formula & case & method & remark & result \\
\hline
H-terminated Si(110) except at the reaction site & reaction SiH2Cl2(g) → SiHCl2* + H* (dissociative adsorption) at two top atoms that face each other across a trough (bare Si and bare Si), 1.25 nm² simulation cell & r2SCAN+rVV10 & - & Si-Si bond length of the newly formed bond in the product 2.36 angstrom; H–Si distance for the bond formed in the reaction, in the product 1.49 angstrom \\
Ru_Sc substitutional defect at the Σ3 (112)/[11̄0] symmetric tilt GB in L1₂ Al₃Sc & solute coverage 0.61 atoms/nm² & r2SCAN & - & minimum Ru-Al internuclear distance 2.55 angstrom; normal expansion relative to the clean grain boundary -0.07 angstrom \\
α-Al₂O₃ (0001) (hydroxylated, bridging OH: 15.3 nm⁻²) & surface O atom (bonded to H and 2 Al, and to Al of the adsorbate; 0.1 Å above the adsorbate-free surface's top heavy atom) beside the adsorbed product of the step O-H* + O-AlMe2* → (O)2AlMe* + CH4 (earlier: AlMe3 monomer binds at O-H and loses Me as CH4), 0.73 nm⁻² coverage & PBEsol ΔSCF on r2SCAN+rVV10 geometries & its lab check passed, but had no case like this; the product may have lower forms & O 1s core-level binding energy (CLBE, from the surface's pre-adsorption vacuum level, aligned to one measured peak) 537.16 eV; O 1s binding energy shift relative to the substrate peak 2.82 eV \\
oxygen vacancy near the a-ZrO₂/a-SiO₂ interface & at a depth of 5.7 Å in amorphous ZrO₂ from interface 2, 3-fold coordinated by Zr & HSE06 & one site in one model; a lower structure may be missing; this method missed its lab check & effective Hubbard correlation energy U of the defect at charge +1 0.12 eV \\
2D NbOI₂ (monolayer, NbOI₂ prototype) & relaxed from an initially polar configuration at a biaxial strain of +1% & r2SCAN+rVV10 & this method missed its lab check & ferroelectric displacement of the metal cations along the M–O chain axis 0.148 angstrom \\
a shorted capacitor of polar (Pca21) Hf0.5Zr0.5O2 (001) between Ni(001) electrodes & 4 cation planes thick, ordered alloy, fcc Ni strained to fit the film, abrupt single-domain model, polarization counted from cubic fluorite, at the interface that the polarization points away from & r2SCAN+rVV10 & not checked against measurements & areal number density of film Zr to electrode Ni contacts 11.4 per nm²; length of the shortest contact between zirconium in the film and nickel in the electrode 2.89 angstrom; average Zr–Ni contact length (Zr in the film, Ni in the electrode) 3.24 angstrom \\
fluorinated (001) surface of monoclinic HfO₂ with a bridging F coverage of 7.6 nm⁻² & B atom (in B2H6; bonded to 4 H, and to Hf of the surface) of reacted B2H6 (rearranged), 0.95 nm⁻² coverage & PBEsol ΔSCF on r2SCAN+rVV10 geometries & its lab check passed, but had no case like this; one of several forms of this termination; the surface is metastable, as it has a lower form; other products may be lower & B 1s core-level binding energy (CLBE, from the surface's pre-adsorption vacuum level, aligned to one measured peak) 194.26 eV \\
bare α-quartz SiO₂(0001) with a siloxane-bridged termination & one impact of a neutral 25 eV H atom, incident along the normal, aimed at a point 0.1 Å from the highest Si atom, on a line that passes 1.57 Å from O at the top and 1.51 Å from O 0.1 Å below the top, slab at 0 K, at the moment of the greatest force on the projectile & PBEsol on r2SCAN geometries & not checked against measurements; the pseudopotentials make the closest collision's repulsion too low; one trajectory, not a mean & potential energy change ΔE_pot from the resting slab and far-off projectile 23.45 eV \\